When an O atom (bonded to 1 In and 3 Zn; 2.95 Å from the defect) at an O vacancy holding one H (charge +1; as H on metal; the missing O was bonded to 3 In and 1 Zn; nearest metals Zn at 2.0 Å, In at 2.2 Å, In at 2.2 Å, In at 2.7 Å and Zn at 3.3 Å) in amorphous In-Zn oxide (In:Zn = 1:1) is calculated with LAK on r2SCAN geometries (remark: such values missed their lab check; a learned potential made the glass), the quadrupole coupling C_Q of ¹⁷O is -1.37 MHz. When the reaction MoCl5 → MoCl4* + Cl* at a full inhibitor layer of imidazole (bound by imidazole → C3H3N2* + ½ H2; 5.9 per nm²), less one molecule per cell, on clean Mo(110) (1.54 nm² cell, gas at 10 Pa) is calculated with transition-state theory on r2SCAN+rVV10 (remark: not checked against measurements; each molecule is taken to wait as the bound ion; the adsorbed precursor is ionized, so this holds only at about one per cell; the product can fall back, so it assumes a further step that takes 1 s; with estimated vibrations), the log10 of the net rate per site in s⁻¹, ignoring competing reactions (250 °C) is -3.3, the log10 of the net rate per site in s⁻¹, ignoring competing reactions (400 °C) is -2.8 and the log10 of the net rate per site in s⁻¹, ignoring competing reactions (550 °C) is -2.5. When the dissociation of [In(OH)2(H2O)4]⁺ into [In(OH)3(H2O)3] and H⁺ in aqueous solution is calculated with DLPNO-CCSD(T)/CBS//B3LYP-D4 plus ωB97M-V/SMD solvation with no outer waters and a literature proton hydration energy (remark: the same calculation in ωB97M-V/SMD missed its lab check; the method's mean absolute error on like measurements is 4.4 log units), the pKa at 25 °C is 7.8. We ran HISS on Ge on N's site in beta-Si3N4 in P63/m (on the N site with 3 Si neighbours at a mean 1.74 Å, net spin 1 μB at charge 0 and 0 μB at charge -1, in a metastable form at charge 0) (remark: one charge is never the lowest (negative U); it has rearranged away from the named sites; such values missed their lab check) and found that its vertical emission energy if radiative (electron capture at charge 0) is 2.13 eV, its vertical photoionization energy (electron release from charge -1) is 4.68 eV, its vertical emission energy if radiative (hole capture at charge -1) is 1.95 eV and its vertical photoionization energy (hole release from charge 0) is 4.50 eV. We ran ωB97M-V/SMD//B3LYP-D4 with no outer waters on the aqueous conversion of [VOCl(OH)2(H2O)]⁻ (trigonal bipyramidal, doublet) to [VOCl(OH)2]⁻ (tetrahedral, doublet) (balanced by liquid water) (remark: not checked against measurements) and found that its standard Gibbs energy change at 25 °C is 16.9 kJ/mol. We ran HSE06 on free-standing puckered GeS ML with O at one S site (remark: the defect holds the carrier little better than the perfect sheet does; the same atoms are lower as another defect; such values missed their lab check) and found that its transition level above valence band (+2/0) is -0.73 eV, its transition level below conduction band (+2/0) is 3.19 eV and its transition level relative to the vacuum level (+2/0) is -6.33 eV. We ran r2SCAN+rVV10 on a surface Ru atom (bonded to 9 Ru, and to Cl of the adsorbate; level with the adsorbate-free surface's top heavy atom; one of 3 alike) beside reacted AlMe2Cl (split into CH3Al (on Ru), CH3 (on Ru) and Cl (on Ru)) on clean Ru(0001) (coverage 0.99 per nm²) (remark: other products may be lower) and found that its shortest bond length Ru-Ru is 2.58 Å, its longest bond length Ru-Ru is 2.73 Å and its bond length Ru-Cl (to the adsorbate) is 2.49 Å. When a Ni_Ir center in AlIr in Pm-3m is calculated with RPBE + defect scattering theory (remark: not checked against measurements; may not be converged with the cell's size; spin-orbit coupling would change it; it's magnetic in only some functionals), the residual resistivity in the dilute limit is 8.87 μΩ cm per at.%. We ran transition-state theory on r2SCAN+rVV10 on the reaction Si3H8(g) → Si2H5* + SiH3* (dissociative adsorption) at two neighbouring rebonded atoms at a step's foot (bare Si and bare Si) on otherwise H-passivated Si(001)-2×1 surface with rebonded SB steps (4.73 nm² cell) (remark: this method missed its lab check on barriers; a barrierless path may exist) and found that its log10 of the rate of crossing the barrier in s⁻¹ (from the gas at 1 Torr, per free site, 400 °C) is 2.7, its log10 of the rate of crossing the barrier in s⁻¹ (from the gas at 1 Torr, per free site, 600 °C) is 2.3, its log10 of the rate of crossing the barrier in s⁻¹ (from the gas at 1 Torr, per free site, 800 °C) is 2.2, its log10 of the rate of crossing the barrier in s⁻¹ (from the gas at 1 Torr, per free site, 1000 °C) is 2.1, its log10 of the rate constant of crossing the barrier in s⁻¹ (from the adsorbed state, 400 °C) is 10.4 and its log10 of the rate constant of crossing the barrier in s⁻¹ (from the adsorbed state, 600 °C) is 10.8. When gaseous ZrI3 (name: zirconium triiodide) is calculated with r2SCAN-D4//ωB97X-D3(BJ) (remark: not checked against measurements; a ground state's spin is unsure; probably a little low, as the bonds to iodine come out too short), the anion vertical detachment energy is 1.85 eV. When an O atom (bonded to 1 In and 2 Ga; 3.53 Å from the defect) at interstitial H (charge +1; as a hydroxyl; nearest metals Ga at 2.5 Å, Zn at 2.5 Å, Zn at 2.9 Å, In at 3.1 Å and In at 3.4 Å) in amorphous InGaZnO4 with a low mass density of 5.24 g cm⁻³ is calculated with r²SCAN (remark: not checked against measurements; a learned potential made the glass; without the cell's charged background, about 0.2 eV higher per unit of positive charge; with the core hole its sign may differ), the initial-state O 1s binding-energy shift (relative to its element's mean in the defect-free film) is 0.56 eV and the initial-state O 1s binding-energy shift (relative to the same atom without the defect) is 0.08 eV. When an isolated neutral Rh–Cd atom pair (lowest electronic state found, classical scattering by the repulsive part of the potential, by centre-of-mass energy) is calculated with scalar-relativistic MP2 (remark: not checked against measurements), the momentum-transfer cross section (at 100 eV) is 5.16 Å² and the momentum-transfer cross section (at 300 eV) is 3.31 Å². We ran scalar-relativistic CCSD(T) on an isolated neutral Cl–Au atom pair (lowest electronic state found, head-on collision, by centre-of-mass energy) (remark: not checked against measurements; less sure, as one determinant describes the pair poorly) and found that its distance of closest approach (at 1000 eV) is 0.609 Å. When a C atom (in C7H11Ru; bonded to 3 C and Ru; one of 2 alike) of the adsorbed product of the step O-H* + Ru(EtCp)(dmpd) → O-Ru(dmpd)* + EtCpH (dmpd = 2,4-dimethylpentadienyl) on (101) face of alpha-cristobalite SiO2 carrying 4.9 hydroxyls per square nanometre as single silanols (coverage 0.61 per nm²) is calculated with r2SCAN on r2SCAN+rVV10 geometries (remark: the product may have lower forms), the Bader charge of C (ground state) is -0.09 e, the Bader charge of C (with the core hole, counting its charge) is -1.18 e, the adsorbate's gain of Bader electrons with the core hole (which overstates the charge transfer) is 0.18 and the range of the initial-state C 1s shifts over the like atoms (highest less lowest) is 0.18 eV. We ran r2SCAN with a full core hole on an O atom (neighbours In at 2.11 Å (which has 6 O), In at 2.13 Å (6 O), In at 2.14 Å (6 O), In at 2.40 Å (6 O)) in amorphous oxide with a metal composition of In:Ga:Zn = 3:1:1 (defect-free, quenched sample 3, 1 eV broadening, energy scale calibrated to ZnO's measured peak) (remark: such values missed their lab check; a learned potential made the glass) and found that its onset of the O K-edge absorption (where the cross-section reaches 0.25 Mb) is 531.57 eV, its centroid of the O K-edge absorption (over 528 to 548 eV) is 538.25 eV, its peak energy of the O K-edge absorption (1st of 2 peaks) is 533.7 eV and its peak energy of the O K-edge absorption (2nd of 2 peaks) is 539.1 eV. When ZrCo3B2 in P6/mmm is calculated with LAK (remark: not checked against measurements; the lattice has imaginary phonons at 295 K in one or more functionals), the ballistic conductance per area (across the (0001) plane) is 1.02 ×10¹⁵ S/m², the ballistic conductance per area (across the (10-10) plane) is 0.381 ×10¹⁵ S/m², the ballistic conductance per area (across the (11-20) plane) is 0.379 ×10¹⁵ S/m², the ballistic conductance per area (across the (10-11) plane) is 0.884 ×10¹⁵ S/m² and the ballistic conductance per area (mean over all planes) is 0.663 ×10¹⁵ S/m².